DFT (PBEsol) predicts that O substituting for As in wurtzite InAs (space group P63mc) (under -2% of biaxial strain in the (0001) plane, 1 in 18) has a calculated ε(lowest unoccupied) − ε(highest occupied) of 0.000 eV.

vdW-DF-C09 gives N_O (4-fold site) in PbZrBa₂O₆ (space group I4/m) (8.33% N doping) a calculated ε(lowest unoccupied) − ε(highest occupied) of 0.000 eV.

DFT (PBE) predicts that Sn_In in delafossite copper indium oxide (space group R-3m) (14.3% Sn doping) has a calculated ε(lowest unoccupied) − ε(highest occupied) of 0.000 eV.

HSE03 gives Bi substituting for Ge in GeSiO4 (space group Cmmm) (1 in 4) a calculated ε(lowest unoccupied) − ε(highest occupied) of 0.000 eV.

PBE+U predicts that Fe_Ga in zinc-blende gallium arsenide (substituted fraction x = 1/16) has a calculated ε(lowest unoccupied) − ε(highest occupied) of 0.189 eV.

r²SCAN+rVV10 predicts that a neutral Te vacancy (site 2 of 3) in Mo2STe3 (space group P3m1) (24-atom cell) has a calculated ε(lowest unoccupied) − ε(highest occupied) of 0.160 eV.

r2SCAN meta-GGA gives Si_As (next to 4 Ga) in Ga₅InAs₂Sb₄ (space group P3m1) (substituted fraction x = 1/6) a calculated ε(lowest unoccupied) − ε(highest occupied) of 0.000 eV.

DFT (PBE) predicts that Ru_Al× in Al₂Ru (space group I4/mmm) (27-site supercell) has a calculated ε(lowest unoccupied) − ε(highest occupied) of 0.000 eV.